Simulation summary

Task: estimate the r2SCAN result for Ga7N2P5 (I-4m2) (+0.75% axial strain in the [001] direction).
Answer: lattice parameter a 3.674 angstrom, lattice constant c 36.20 angstrom, D_calc 4.562 g/cc, mean nearest-neighbour distance 2.218 angstrom, minimum first-shell distance around N 2.085 angstrom and longest N bond length in the first coordination shell 2.086 angstrom

Q: What does PBEsol give for TiPt4Al3 (P4/mmm) (on the lattice of TiRu4Al3)?
A: The near-Fermi-level density of states (DOS, window half-width ≈ 0.2 eV) is 0.637 states/eV per atom.

Task: estimate the LAK result for In2Se3 (R-3m) (at 2 GPa) (remark: doubtful).
Answer: near-Fermi-level density of states (DOS, window half-width ≈ 0.2 eV) 0.794 states/eV per atom

Q: What does SevenNet-l3i5+D3(BJ) (machine-learned potential) give for the scandium indium aluminum oxide ScInAl2O6 (P-3m1)?
A: The elastic tensor component C44 is 121.7 GPa, the ν_VRH is 0.295, the longitudinal wave velocity of the polycrystalline aggregate is 8.147 km/s, the aggregate shear-wave velocity V_S is 4.389 km/s and the Debye temperature derived from elastic moduli is 661.6 K.

Q: What does WC give for Co7Au intermetallic (Fm-3m)?
A: The near-Fermi-level density of states (DOS, window half-width ≈ 0.2 eV) is 1.253 states/eV per atom, the spin polarisation in the vicinity of the Fermi level is -78.51 % and the maximum local spin moment is 1.746 μ_B.

Q: What does vdW-DF2 give for TiSiC2 (P-4m2)?
A: The directional harmonic mean hole mass ⟨1/m_h*⟩⁻¹ is 1.310 m_e.

Q: What does r2SCAN give for ordered Mg1.5Zn0.5Hf2Co3 (Pm)?
A: The near-Fermi-level density of states (DOS, window half-width ≈ 0.4 eV) is 0.777 states/eV per atom.

Task: estimate the BEEF-vdW result for the vanadium tin platinum telluride V2SnPt2Te10 (Cm).
Answer: magnetization M 0.22 Bohr magnetons per atom

Task: estimate the PBEsol result for Mn6WFe (Amm2) (remark: doubtful).
Answer: D_calc 10.42 g/cc, mean nearest-neighbour distance 2.407 angstrom, lattice parameter a 3.892 angstrom, lattice parameter b 5.952 angstrom, lattice constant c 7.832 angstrom and mean first-shell distance at the Mn site 2.529 angstrom

Q: What does PBEsol give for ordered Cd0.25Zn0.5Hg0.25Se (I-4)?
A: The ΔH_f is -0.52 eV/atom.

Task: estimate the HSE06 result for CdBeSeTe (R3m).
Answer: calculated energy gap 1.28 eV

Q: What does revTPSS give for CrW3C2N2 (P-6m2)?
A: The V/N is 9.7 Å³ per atom.